Simulation summary

- orthorhombic Nb2ZrC2(100) slab in Immm, #71, 4.8 Å film: BEEF-vdW N(E) within ~0.2 eV of E_F 0.796 states/eV per atom